Simulation summary

We ran hybrid DFT (HSE06) on GaIn5P4As2 (P3m1) (remark: doubtful: it includes the strain energy of another functional's geometry) and found that its formation energy from the elements is -0.34 eV/atom.
We ran DFT (PBEsol) on TiNb3C2P2 (P3m1) (remark: without LO-TO splitting) and found that its highest Γ-point phonon frequency is 638 1/cm.